First-principles data

Compound  System  Functional  Remark  ¹¹⁵In NQCC (C_Q) [MHz]
low-density a-InGaZnO₄ (ρ = 4.75 g/cm³)  In atom (bonded to 5 O; 3.77 Å from the defect) at an O vacancy holding one H (charge +1; as H on metal; the missing O was bonded to 1 In and 3 Zn; nearest metals Zn at 1.9 Å, In at 1.9 Å, Zn at 2.0 Å, Zn at 3.1 Å and Zn at 3.2 Å)  LAK on r2SCAN geometries  such values missed their lab check, which had only other elements; a learned potential made the glass  -90